DFT results

With r2SCAN+rVV10, we obtain for the reaction O-Hf(NMe2)3* + H2O → O-Hf(NMe2)2(OH)* + HNMe2 (co-reactant's ligand exchange; following O-H* + Hf(NMe2)4 → O-Hf(NMe2)3* + HNMe2; the grafted Hf is bonded to two O of the surface) on hydroxylated m-HfO2(-111) (2.3 terminal OH nm⁻², 2.3 bridging OH nm⁻²) (1.31 nm² supercell) a Bader net atomic charge on the reacting Hf atom, transition state of 2.56 e, a Bader net atomic charge on the reacting N atom, transition state of -1.25 e, a Bader net atomic charge on the reacting O atom, transition state of -1.23 e and a Bader net atomic charge on the reacting H atom, transition state of 0.58 e.